Computed values

formula, case, method, remark, "reaction energy E_rxn, non-interacting separate adsorbates [eV]"
reaction AlH2(acac)* → AlH(acac)* + H* on Al/Cu-terminated η2-CuAl(001) (axes b < c < a), acac: acetylacetonate, RPBE//rev-vdW-DF2, this method puts whole depositions too far uphill, 0.01